{"compound": "AlP (space group F-43m) doped with 7.6×10²⁰ cm⁻³ Mg occupying 3.12% of the Al sublattice", "system": "periodic array of neutral dopants, at the undoped r2SCAN lattice, no spin-orbit coupling", "method": "HSE06 on r²SCAN geometries", "remark": "not checked against measurements", "height of the valence-band maximum (VBM) above the Fermi energy [eV]": 0.116, "height of the conduction-band minimum (CBM) above the Fermi energy [eV]": 2.344}
{"compound": "γ-InSe (R3m) with P on 3.12% of the Se sites (5.3×10²⁰ cm⁻³)", "system": "bulk layered crystal, periodic array of neutral dopants, site beside 3 In (in its layer's lower half, along z), at the undoped r2SCAN+rVV10 lattice, site symmetry 3m, no spin-orbit coupling", "method": "LAK on r²SCAN+rVV10 geometries", "remark": "not checked against measurements; another form is close in energy, and other methods may prefer it", "VBM position above EF in the charged, jellium-compensated undoped cell with the same hole count [eV]": 0.309}